Task: estimate the strained cells' levels (r²SCAN, without spin-orbit coupling) result for Pb2PoTe (Fd-3m) (temperature: 300, bands: hse06, carriers: holes, doping: 19).
Answer: valence-band deformation potential 2.6 eV

Task: estimate the strained cells' levels (r²SCAN, without spin-orbit coupling) result for CsGaP2 (P2_12_12_1).
Answer: valence-band deformation potential 1.7 eV

Task: estimate the strained cells' levels (r²SCAN, without spin-orbit coupling) result for CuAgP4 (P2_1) (temperature: 600, bands: hse06, carriers: holes, doping: 19).
Answer: valence-band deformation potential 2.7 eV

Task: estimate the strained cells' levels (r²SCAN, without spin-orbit coupling) result for CdSbAs (I2_12_12_1) (temperature: 600, bands: hse06, carriers: holes, doping: 19).
Answer: valence-band deformation potential 1.1 eV